First-principles data

A hafnium substitutional on gallium paired with a lithium substitutional on gallium in beta-Ga2O3 in #12 (defect charge 0, S = 1/2, Ga positions (6 × O, d_avg = 2.00 Å) and (6 × O, d_avg = 2.00 Å), ~C1 point symmetry) was studied in r2SCAN on HSE06 geometries, where its net spin on all the Ga atoms equals -0.02 electrons, its net spin on all the Hf atoms equals 0.00 electrons, its net spin on all the Li atoms equals 0.00 electrons and its net spin on all the O atoms equals 1.02 electrons.

Within rev-vdW-DF2, the band of the Si-O stretch of OH bonded to Mo and Si (mixed with the bend of OH bonded to Si; motion of the slab's own bonds; 2 modes per cell) at the reacting site after the step Mo(CO)6 → Mo(CO)5* + CO on α-cristobalite SiO2(101) with 4.9 single silanols per nm² (1.6 nm² cell) (remark: the product may have lower forms) is found to have a mean length of the stretching bonds of 1.665 Å.

Within ωB97M-V/C-PCM//B3LYP-D4 with no outer waters, the ligand-exchange equilibrium [Mo(H2O)6]³⁺ + HPO4²⁻ ⇄ [Mo(HPO4)(H2O)5]⁺ + H2O in aqueous medium (ligand, in any protonation state: phosphate) (remark: the same calculation in ωB97M-V/SMD missed its lab check) is found to have a log10 of the binding constant at 25 °C of 38.6.

Within RPBE, Cl migration along the fcc Ag Σ11 (113)[1-10] symmetric tilt GB (remark: the same calculation in r2SCAN missed its lab check) is found to have an activation energy including any defect formation (along [1-10]) of 0.70 eV, an activation energy including any defect formation (along [33-2]) of 0.94 eV, an activation energy in the easiest direction minus the bulk's of -0.21 eV and an activation energy in the easiest direction minus the bulk's, plus the segregation energy of -0.40 eV.

Within binary-encounter-Bethe (BEB) theory on G0W0 levels//ωB97X-D3(BJ), gaseous HfCpF2 (name: (cyclopentadienyl)difluorohafnium) (remark: not checked against measurements) is found to have a total electron-impact ionization cross section at 8 eV of 0.246 Å², a total electron-impact ionization cross section at 10 eV of 0.680 Å², a total electron-impact ionization cross section at 12 eV of 1.55 Å², a total electron-impact ionization cross section at 15 eV of 2.97 Å², a total electron-impact ionization cross section at 20 eV of 6.57 Å² and a total electron-impact ionization cross section at 30 eV of 11.9 Å².

An O atom (bonded to 1 Si at 1.67 Å and 2 Hf at 2.15 to 2.21 Å; 2.3 Å from the defect's centre; 0.5 Å into the amorphous SiO2 from the SiO2/HfO2 interface nearest the channel's upper face) at an O vacancy (charge +1; spin moment 1 μB; 1.5 Å into the amorphous HfO2 from the SiO2/HfO2 interface nearest the channel's upper face) in a stack of HfO2/SiO2 (IL)/Si(110) was studied in HSE (remark: one small model of the interface), where its intrinsic-atomic-orbital (IAO) charge of O (ground state) equals -0.85 e.

Within harmonic transition-state theory on rev-vdW-DF2, decomposition of adsorbed CHNC to adsorbed CH and adsorbed CN on the Pt(111) surface (remark: this method missed its lab check on barriers) is found to have a log10 of the forward rate constant in s⁻¹ (200 °C) of 3.8, a log10 of the forward rate constant in s⁻¹ (300 °C) of 5.5, a log10 of the forward rate constant in s⁻¹ (400 °C) of 6.7 and a log10 of the backward rate constant in s⁻¹ (300 °C, per site at unit coverages) of 0.9.

An O atom (bonded to 2 Ga and 1 Zn at 1.83 to 1.95 Å) in a-GaZnO (Ga:Zn = 2:1) (defect-free, melt-quenched sample 3) was studied in r²SCAN (remark: such values missed their lab check; a learned potential made the glass), where its quadrupole coupling C_Q of ¹⁷O equals 5.45 MHz and its field-gradient asymmetry η equals 0.65.

A niobium substitutional on hafnium paired with a silicon substitutional on hafnium in m-HfO2 (charge 0, C1 symmetry, local vibrational mode: the 2nd highest of 2, mainly a stretch of O-Si) was studied in RPBE at r2SCAN's lattice (remark: its lab check passed, but had no case like this; may lie within the host's longitudinal optical band), where its harmonic wavenumber equals 838 cm-1.

an O vacancy near the interface of amorphous SiO2 on β-Ga2O3(-201) (4.2 Å into the amorphous SiO2 from interface 2, at a site bonded to 2 Si) was studied in HSE (remark: one site in one model; this method missed its lab check), where its transition level above valence band of β-Ga2O3 (+2/+1) equals 3.15 eV, its transition level below conduction band of β-Ga2O3 (+2/+1) equals 1.04 eV, its transition level above valence band of amorphous SiO2 (+2/+1) equals 3.64 eV, its transition level below conduction band of amorphous SiO2 (+2/+1) equals 3.84 eV, its transition level above valence band of β-Ga2O3 (+1/0) equals 3.35 eV and its transition level below conduction band of β-Ga2O3 (+1/0) equals 0.84 eV.

Within DD-PBE0 on HSE06 geometries, a carbon substitutional on silicon paired with a titanium substitutional on silicon in beta-Si3N4 in #176 (q = +1, S = 1/2, approximately C1 symmetry) is found to have a net spin on all the C atoms of 0.00 electrons, a net spin on all the N atoms of 0.98 electrons, a net spin on all the Si atoms of 0.02 electrons and a net spin on all the Ti atoms of 0.00 electrons.

A Zn atom (bonded to 4 O; 3.38 Å from the defect) at interstitial H (charge -1; as H on metal; nearest metals Zn at 1.6 Å, Zn at 1.8 Å, Ga at 2.5 Å, Zn at 3.1 Å and Zn at 3.3 Å) in amorphous In-Ga-Zn oxide (In:Ga:Zn = 1:3:6) was studied in HSE06 on r2SCAN geometries (remark: such values missed their lab check; a learned potential made the glass; usually not the lowest form at this charge), where its quadrupole coupling C_Q of ⁶⁷Zn equals 19.6 MHz.

An O atom (bonded to 3 Ga; 3.09 Å from the defect) at an O vacancy (charge 0; the missing O was bonded to 2 In and 2 Ga; nearest metals Ga at 1.6 Å, Ga at 1.7 Å, In at 2.6 Å, In at 2.8 Å and Ga at 3.4 Å) in amorphous In-Ga oxide (In:Ga = 2:1) was studied in r²SCAN (remark: not checked against measurements; a learned potential made the glass; includes a lasting rearrangement of the glass; with the core hole its sign may differ), where its initial-state O 1s binding-energy shift (relative to its element's mean in the defect-free film) equals 0.62 eV and its initial-state O 1s binding-energy shift (relative to the same atom without the defect) equals -0.27 eV.

Within r²SCAN, an O atom (bonded to 1 Ga and 2 Zn; 3.11 Å from the defect) at an O vacancy (charge +2; the missing O was bonded to 2 Ga and 1 Zn; nearest metals Ga at 1.7 Å, Ga at 2.0 Å, Zn at 2.3 Å, Ga at 2.6 Å and Ga at 2.7 Å) in amorphous Ga-Zn oxide (Ga:Zn = 1:1) (remark: such values missed their lab check; a learned potential made the glass) is found to have a quadrupole coupling C_Q of ¹⁷O of 4.72 MHz and a field-gradient asymmetry η of 0.56.

hydroxylated monoclinic ZrO2 (001) slab, 7.5 bridging OH per nm², 0.9 OH per nm² replaced by F (periodic surface cell, 1.07 nm² in area) was studied in r2SCAN+rVV10, where its highest occupied level of the slab's upper half (relative to vacuum) equals -7.23 eV and its lowest unoccupied level of the slab's upper half (relative to vacuum) equals -2.83 eV.

A Zn atom (bonded to 4 O at 1.93 to 2.19 Å) in amorphous mixed oxide of indium, gallium and zinc in the atomic proportions 10:1:1 (defect-free, melt-quenched sample 7) was studied in HSE06 on r2SCAN geometries (remark: such values missed their lab check; a learned potential made the glass), where its quadrupole coupling C_Q of ⁶⁷Zn equals 26.6 MHz.